DFT results

GGA-PBEsol run on Zn7Rh (Fm-3m, cubic) (remark: without LO-TO splitting) finished: highest zone-center phonon = 227 cm-1
GGA-PBEsol run on Ba2TeCl2 (P-3m1) (remark: without LO-TO splitting) finished: highest zone-center phonon = 161 cm-1
MACE-MPA-0 (machine-learned potential) run on WO3 (P-42_1m, tetragonal), +1.5% equibiaxial strain in (001) (remark: doubtful; without LO-TO splitting) finished: highest zone-center phonon = 951 cm-1
HSE run on ordered Mg0.25Cd0.75S (P-43m, cubic), -2.4% (001) biaxial strain, out-of-plane dimension fixed (remark: without LO-TO splitting) finished: highest zone-center phonon = 361 cm-1
GGA-PBEsol run on Sr2AgAs (Fm-3m, cubic) (remark: without LO-TO splitting) finished: highest zone-center phonon = 125 cm-1
MACE-MPA-0 (machine-learned potential) run on CaTe3 (Aea2) (remark: without LO-TO splitting) finished: highest zone-center phonon = 160 cm-1
GGA-PBEsol run on HfTaCSb (P63mc) (remark: without LO-TO splitting) finished: highest zone-center phonon = 607 cm-1
r²SCAN+D3(BJ) run on As4Se5 (P2_1/m, monoclinic) (remark: without LO-TO splitting) finished: highest zone-center phonon = 256 cm-1
GGA-PBEsol run on VIr5 (P4/mmm, tetragonal), in the unit cell of VPt5 (remark: without LO-TO splitting) finished: highest zone-center phonon = 232 cm-1
GGA-PBEsol run on Cs2ZnF5 (P4/mmm), +2% biaxial strain in the (001) plane (remark: without LO-TO splitting) finished: highest zone-center phonon = 444 cm-1
GGA-PBEsol run on Y2Ni2Al (Immm) (remark: without LO-TO splitting) finished: highest zone-center phonon = 307 cm-1
GFN1-xTB (tight binding) run on TiPt2S2Se4 (P3m1, trigonal), -1% equibiaxial strain in (0001) (remark: doubtful: it relaxed to a cell whose proportions differ from the given one's by over 8%; without LO-TO splitting) finished: highest zone-center phonon = 274 cm-1